Simulation summary

Task: estimate the rev-vdW-DF2 result for Ru(cyclo[CH2CHCHCHCHCH])(cymene) adsorbed on Ru(10-15) (cymene: p-cymene).
Answer: shortest bond between an Ru atom of the adsorbate and an Ru atom of the surface 2.51 Å, smallest bond length between C of the adsorbate and Ru of the surface 2.16 Å, longest C-C bond length in the adsorbate 1.54 Å, longest Ru-C bond length in the adsorbate 2.53 Å and d_Ru–H of the adsorbed species 1.95 Å